InGaZnO4 in P2/m, F on O's site next to Li on Zn's site, Ga and Zn ordered in rows, charge +1, spin 1/2, on the O site with 3 In and 1 Zn at a mean 2.12 Å, about Cs symmetry, nucleus: O with 2 Ga at 1.91 to 2.09 Å and 2 Zn at 1.98 to 2.02 Å, 2.69 Å from the atom with the most spin, mean of 2 alike by r2SCAN on HSE06 geometries => ¹⁷O quadrupolar coupling constant CQ -2.12 MHz, Voronoi spin population of the atom 0.041 electrons